When CH3CHCH2 adsorbed on Rh(100) is calculated with rev-vdW-DF2, the shortest C–Rh bond length between adsorbate and surface is 2.13 Å, the maximum C-H bond length within the adsorbate is 1.12 Å and the length of the longest C-C bond within the adsorbed species is 1.51 Å.